When MoO₂Cl₂ on bare Si(111)-(2×2) featuring adatoms and rest atoms (coverage 0.65 per nm², reacted: split into MoO2Cl (on Si) and Cl (on Si), 1 Mo-Cl bond opened) is calculated with HSE06-D3//r2SCAN+rVV10 (remark: the same calculation in r2SCAN+rVV10 missed its lab check; other products may be lower), the reactive adsorption energy from the gas (negative if exothermic) is -4.67 eV.